Calculated properties

[r2SCAN on HSE06 geometries] hexagonal boron nitride, B-site Mg neighboring N-site O (Mg(B)–O(N)), at the experimental lattice constants, -1 charge state, spin-1/2, near-Cs symmetry: total boron spin population = 0.63 electrons, total magnesium spin population = 0.16 electrons, total nitrogen spin population = 0.17 electrons, total oxygen spin population = 0.04 electrons